{"formula": "wurtzite Al0.67Sc0.33N(0001) capacitor with short-circuited Al(111) electrodes", "case": "8 cation planes thick, ordered alloy with zigzag chains of the rarer cation, fcc Al strained to fit the film, abrupt single-domain model, with 1/3 O added for each outermost cation at its top interface, polarized toward the top interface", "xc": "PBEsol on r2SCAN+rVV10 geometries", "remark": "not checked against measurements; an electrode reconstructed", "out-of-plane electric field in the film (negative if it opposes the polarization) [MV/cm]": -0.6}
{"formula": "the gas-phase dissociation P(NMe2)⁺ → P⁺ + NMe2", "xc": "ωB97M-V//ωB97X-D3(BJ)", "remark": "not checked against measurements", "dissociation energy at 0 K [eV]": 6.37}
{"formula": "second transition state in the aqueous cleavage of the Ge-Ge bond of Ge(GeH3)(OH)2-GeH3 (a cluster model of germanium) by NH2O⁻", "case": "3 further explicit waters, etchant at 1 mol/L, associative path; at this point: Ge-Ge breaks", "xc": "B3LYP-D4/C-PCM", "Ge-Ge distance (bond to the leaving group) [Å]": 3.365, "magnitude of the imaginary frequency [cm-1]": 41}
{"formula": "amorphous Al2O3 surface at a coverage of 7.2 OH per nm²", "case": "surface Al atom (bonded to 5 O, and to N of the adsorbate; 1.9 Å below the adsorbate-free surface's top heavy atom) beside intact adsorbed MeNH2, at a coverage of 0.90/nm²", "xc": "r2SCAN ΔSCF on r2SCAN+rVV10 geometries", "remark": "one small patch, and a learned potential made the glass; the surface is metastable, as it has a lower form", "core-level Al 2p3/2 binding-energy shift (relative to the substrate's own line) [eV]": 0.54, "initial-state part of the Al 2p3/2 shift (relative to the substrate's own line) [eV]": 0.43, "final-state (screening) part of the Al 2p3/2 shift (relative to the substrate's own line) [eV]": 0.11}
{"formula": "beta-Si3N4", "sg": "P63/m", "case": "Ge on Si's site next to a vacancy of N, charge 0, spin 1/2, on the N site with 3 Si at a mean 1.73 Å, about Cs symmetry", "xc": "DD-PBE0 on HSE06 geometries", "net spin on all the Ge atoms [electrons]": 0.09, "net spin on all the N atoms [electrons]": 0.31, "net spin on all the Si atoms [electrons]": 0.60}
{"formula": "4H-silicon carbide", "sg": "P63mc, hexagonal", "case": "tungsten substituting for silicon (W(Si)), polytype 4H, cubic (k) Si site, charge state +2, N_def = 1E20 cm^-3, direction-averaged, carrier scattering of phonons omitted", "xc": "r2SCAN + T-matrix and Boltzmann transport", "remark": "this method missed its lab check on dopants that give free carriers; the defect's scattering is probably a little low", "reduction of the lattice thermal conductivity at 300 K [%]": 71, "added thermal resistivity at 300 K [m K/kW]": 5.6}
{"formula": "a-In-Zn-O (cation ratio In:Zn = 1:3)", "case": "Zn atom (bonded to 4 O; to 5 O without the defect; 3.02 Å from the defect) at an O vacancy holding two H (charge +2; as one H on metal and a hydroxyl; the missing O was bonded to 1 In and 3 Zn; nearest metals Zn at 1.9 Å, Zn at 1.9 Å, In at 2.4 Å, Zn at 2.5 Å and Zn at 3.0 Å)", "xc": "r2SCAN", "remark": "not checked against measurements; a learned potential made the glass; without the cell's charged background, about 0.2 eV higher per unit of positive charge; with the core hole its sign may differ", "initial-state Zn 1s binding-energy shift (relative to its element's mean in the defect-free film) [eV]": -0.20, "initial-state Zn 1s binding-energy shift (relative to the same atom without the defect) [eV]": 0.01}
{"formula": "InGaZnO4 (amorphous)", "case": "H atom (of a hydroxyl; nearest O at 1.006 and 1.50 Å; its O has Ga at 1.85 Å (which has 4 O), Ga at 2.01 Å (6 O)) at interstitial H (charge -1; as a hydroxyl; nearest metals Ga at 2.2 Å, Ga at 2.5 Å, Ga at 2.7 Å, Zn at 2.8 Å and In at 3.0 Å)", "xc": "LAK on r2SCAN geometries", "remark": "such values missed their lab check, which had only other elements; a learned potential made the glass; metals trap two of the electrons, and in HSE06 such forms are almost never as stable as charge +1; includes a lasting rearrangement of the glass", "quadrupole coupling C_Q of ²H [MHz]": 0.172, "field-gradient asymmetry η": 0.10}